Calculated properties

Q: What does PBE+D4 give for a (100)-oriented surface of theta-Al2O3 (17.4 Å thick film) (remark: doubtful: it includes the strain energy of another functional's geometry)?
A: The surface energy is 1.0 J/m2.
As measured, Al2O3 (phase not stated) has a mean surface energy of 0.905 J/m² (polycrystal).

Task: estimate the PBEsol+D3 result for a (100)-oriented surface of Bi2Se3 (No. 62) (5.8 Å thick film).
Answer: ionization energy 5.5 eV

Task: estimate the GGA-PBE result for a two-dimensional structure of ScSbSe2S (remark: doubtful).
Answer: ionization energy 5.0 eV

Task: estimate the LDA result for O substituting for Cl in HfNCl (R-3m) (under +1.6% of biaxial strain in the (0001) plane (on the ordered crystal's own axes), 12.5% O).
Answer: net spin moment of the cell 0.987 μB and largest spin moment on one atom 0.330 μB

Task: estimate the optB88-vdW result for a two-dimensional structure of FeBiSbTe4 (No. 160) (thickness 1 layer).
Answer: density of states within about 0.2 eV of the Fermi level 0.638 states/eV per atom, spin polarisation near the Fermi level -75.76 % and largest spin moment on one atom 3.260 μB

Task: estimate the r²SCAN result for Ag2SbPS6 (No. 8) (remark: doubtful: the cell and its end members may not have kept one structure).
Answer: energy of mixing from AgPS3 and AgSbS3 in the C2/m structure 5.170 meV/atom

Task: estimate the PBE+D3(BJ) result for a two-dimensional structure of VOBr (No. 59) (thickness 1 layer).
Answer: density of states within about 0.2 eV of the Fermi level 0.777 states/eV per atom, spin polarisation near the Fermi level 100 % and largest spin moment on one atom 1.883 μB

Q: What does LAK give for a (010)-oriented surface of Ga2AlAsSb2 (No. 44) (8.5 Å thick film)?
A: The electron affinity is 3.9 eV.

Task: estimate the r²SCAN result for a neutral vacant P site in ordered AlSb0.25P0.25As0.5 (No. 6) (32-atom cell, chemical potentials of the pure elements).
Answer: formation energy 4.7 eV

Task: estimate the GGA-PBE result for a substitutional Co impurity at the Si site (next to 1 Ge and 3 Si) in ordered Si0.5Ge0.5 (No. 2) (substitution level 1/16) (remark: doubtful: the moment doesn't fit the electron count, so bands are partly filled on this k-mesh).
Answer: calculated gap between filled and empty levels 0.000 eV

Q: What does PBE0+D3(BJ) give for a (11-20)-oriented surface of ordered Hg0.5Zn0.5O (No. 156) (3.4 Å thick film)?
A: The electron affinity is 3.3 eV.

Task: estimate the LDA result for ordered Sn0.5Ge0.5AlO3 (No. 146).
Answer: mean electron effective mass 0.70 m_e

Q: What does GGA-PBEsol give for the (10-10) surface of CsCdBr3 (P63/mmc) (6.6 Å film)?
A: The surface energy is 0.1 J/m2.

Task: estimate the GGA-PBEsol result for δ′-Ti2N (No. 141).
Answer: density of states within about 0.4 eV of the Fermi level 0.469 states/eV per atom

Task: estimate the rVV10 result for AuHO2 (No. 31).
Answer: lattice constant a 3.110 Å, lattice constant b 6.707 Å, lattice constant c 4.578 Å, density 7.997 g/cm³, mean distance to the nearest neighbour 1.406 Å and mean spacing of the layers 3.353 Å

Q: What does GGA-PBE give for a substitutional Ga impurity at the Zn site (site 1 of 2) in 4H-ZnS (6.25% Ga-doped)?
A: The calculated widest gap near the Fermi level is 1.636 eV and the calculated gap between filled and empty levels is 0.000 eV.
As measured, undoped ZnS (4H, P63mc) has a band gap of 3.85 eV.